Computed values

r²SCAN on HSE06 geometries run on bixbyite In2O3 (Ia-3), Zn on In's site next to interstitial H, charge +1, spin 1/2, on the In site with 6 O at a mean 2.19 Å, about C1 symmetry, nucleus: In with 6 O at 2.15 to 2.26 Å, 2.26 Å from the atom with the most spin finished: NQCC of ¹¹⁵In = 156 MHz, N↑ − N↓ in the atom's Voronoi cell = -0.005 electrons